Calculated properties

At the r²SCAN level, MgSi2C2 (P-6m2) shows a computed minimum direct band gap of 2.22 eV. According to r2SCAN+U, MoO(SO4) (P4/n) has a computed minimum direct band gap of 1.72 eV. According to HSE06, ZnAg2GeTe4 (Pc) has a computed minimum direct band gap of 1.03 eV. At the HSE06 level, zinc-blende gallium mononitride shows a computed minimum direct band gap of 2.97 eV and a computed Eg (with SOC) of 2.96 eV. Experiment gives it a band gap of 3.23 eV (cubic, 300 K) and a band gap of 3.3 eV (zincblende, low temperature).